Simulation summary

DFT (PBE) gives DyPt2Ga [Pnma] an enthalpy of formation of -1.05 eV/atom.